At the r²SCAN ΔSCF level, an O atom (of a hydroxyl; neighbours Ga at 2.02 Å (which has 5 O), Ga at 2.08 Å (4 O), Zn at 2.10 Å (5 O); H at 0.971 Å; 0.97 Å from the defect) at an O vacancy holding two H (charge +2; as one H on metal and a hydroxyl; the missing O was bonded to 1 In and 2 Ga; nearest metals Ga at 1.9 Å, Ga at 2.1 Å, In at 2.3 Å, Zn at 2.9 Å and Zn at 3.1 Å) in InGaZnO₄ in the amorphous state (remark: a learned potential made the glass; includes a lasting rearrangement of the glass; without the cell's charged background, about 0.2 eV higher per unit of positive charge) shows a core-level O 1s binding-energy shift (relative to its element's mean in the defect-free film) of 1.87 eV.